r2SCAN meta-GGA predicts that SrAg6Al4Ge2O12 (space group No. 12) has a ħω_p (minimum over directions) of 0.06 eV, an ωp (maximum over directions) of 4.48 eV, a plasma frequency ωp along a of 4.47 eV, a ħω_p,b of 4.48 eV, a plasma frequency along the c axis of 1.00 eV and an rms Fermi velocity of 14.09 10⁵ m/s.
r2SCAN meta-GGA predicts that La5Rh3 (space group No. 82) has a ħω_p (minimum over directions) of 0.75 eV, an ωp (maximum over directions) of 0.93 eV, a plasma frequency ωp along a of 0.93 eV, a ħω_p,b of 0.93 eV, a plasma frequency along the c axis of 0.75 eV and an electron group velocity at the Fermi surface of 1.08 10⁵ m/s.
r2SCAN meta-GGA predicts that Sr7Ru3O13 (space group No. 123) has a ħω_p (minimum over directions) of 0.20 eV, an ωp (maximum over directions) of 2.90 eV, a plasma frequency ωp along a of 2.90 eV, a ħω_p,b of 2.90 eV, a plasma frequency along the c axis of 0.20 eV and an rms Fermi velocity of 4.11 10⁵ m/s.
r2SCAN+rVV10 predicts that ThBiSb (space group No. 139) has a ħω_p (minimum over directions) of 3.18 eV, an ωp (maximum over directions) of 4.97 eV, a plasma frequency ωp along a of 4.97 eV, a ħω_p,b of 4.97 eV, a plasma frequency along the c axis of 3.18 eV and an rms Fermi velocity of 8.97 10⁵ m/s.
r2SCAN meta-GGA gives SrC6F (space group No. 187) a ħω_p (minimum over directions) of 1.68 eV, an ωp (maximum over directions) of 5.83 eV, an rms Fermi velocity of 7.47 10⁵ m/s, a product of bulk resistivity and electron mean free path of 16.4 10⁻¹⁶ Ω m², a minimum ρλ over the transport axes of 11.7 10⁻¹⁶ Ω m² and a resistivity scaling figure of merit ρ0 × λ (worst axis) of 79.9 10⁻¹⁶ Ω m².
DFT (PBEsol) gives Dy3MgThS7 (space group No. 8) a ħω_p (minimum over directions) of 0.84 eV, an ωp (maximum over directions) of 2.46 eV, an rms Fermi velocity of 3.96 10⁵ m/s, a product of bulk resistivity and electron mean free path of 71.9 10⁻¹⁶ Ω m², a minimum ρλ over the transport axes of 36.2 10⁻¹⁶ Ω m² and a resistivity scaling figure of merit ρ0 × λ (worst axis) of 207.5 10⁻¹⁶ Ω m².
r2SCAN meta-GGA predicts that La4Al3 (space group No. 191) has a ħω_p (minimum over directions) of 3.11 eV, an ωp (maximum over directions) of 3.12 eV, an rms Fermi velocity of 3.33 10⁵ m/s, a product of bulk resistivity and electron mean free path of 18.7 10⁻¹⁶ Ω m², a minimum ρλ over the transport axes of 17.2 10⁻¹⁶ Ω m² and a resistivity scaling figure of merit ρ0 × λ (worst axis) of 19.6 10⁻¹⁶ Ω m².
r2SCAN meta-GGA predicts that Ca5SnGeTe3 (space group No. 38) has a ħω_p (minimum over directions) of 0.96 eV, an ωp (maximum over directions) of 1.80 eV, a plasma frequency ωp along a of 1.49 eV, a ħω_p,b of 1.80 eV, a plasma frequency along the c axis of 0.96 eV and an rms Fermi velocity of 4.06 10⁵ m/s.
r2SCAN meta-GGA gives Ta7Nb11Te24 (space group No. 6) a ħω_p (minimum over directions) of 0.36 eV, a maximum ωp along any direction with the r2SCAN meta-GGA of 2.92 eV, a product of bulk resistivity and electron mean free path of 45.7 10⁻¹⁶ Ω m², a resistivity scaling figure of merit ρ0 × λ (worst axis) of 722.5 10⁻¹⁶ Ω m², an rms Fermi velocity of 2.50 10⁵ m/s and a plasma frequency ωp along a of 0.36 eV.
r2SCAN+rVV10 predicts that CuMg2Se6 (space group No. 58) has a ħω_p (minimum over directions) of 1.87 eV, an ωp (maximum over directions) of 2.11 eV, a plasma frequency ωp along a of 2.11 eV, a ħω_p,b of 1.96 eV, a plasma frequency along the c axis of 1.87 eV and an rms Fermi velocity of 2.70 10⁵ m/s.
r2SCAN meta-GGA gives Mg15Ti2O14NF4 (space group P-3m1) a ħω_p (minimum over directions) of 0.00 eV, an ωp (maximum over directions) of 2.51 eV, a plasma frequency ωp along a of 2.51 eV, a ħω_p,b of 2.51 eV, a plasma frequency along the c axis of 0.00 eV and an rms Fermi velocity of 6.19 10⁵ m/s.
DFT (PBEsol) gives HoScHg (space group No. 62) a ħω_p (minimum over directions) of 1.36 eV, an ωp (maximum over directions) of 1.48 eV, an rms Fermi velocity of 2.15 10⁵ m/s, a product of bulk resistivity and electron mean free path of 56.7 10⁻¹⁶ Ω m², a minimum ρλ over the transport axes of 53.9 10⁻¹⁶ Ω m² and a resistivity scaling figure of merit ρ0 × λ (worst axis) of 59.3 10⁻¹⁶ Ω m².